First-principles data

compound	symmetry	method	result
monoclinic Mg₇Y₃	C2/m	DFT-r2SCAN	calculated band gap 0.00 eV
orthorhombic FrGaO₂	Ima2	DFT-r2SCAN	effective mass of electrons 0.28 mₑ
trigonal Rh₂Ti₃Zn	P-3m1	DFT-r2SCAN	real dielectric function ε_1(633 nm) -3.1; imaginary relative permittivity (2nk) at 633 nm 18
tetragonal AlRh₆V	P4/mmm	DFT-r2SCAN	energy width ΔE of the hyperbolic window 0.00 eV; absorptive part ε_2 of the interband dielectric function averaged from 800 to 2500 nm 67